Computed values

Compound  Symmetry  Theory  Interband ε2 (3 eV)  Interband ε2 (5 eV)
Nd2MgNi2  P4/mbm  DFT-r2SCAN  11  4.6